DFT results

Cd2OSe (1 1 0) (space group I-42d, No. 122), Cd termination above OSe, from the bulk band edges; HSE06; electron affinity χ 5.28 eV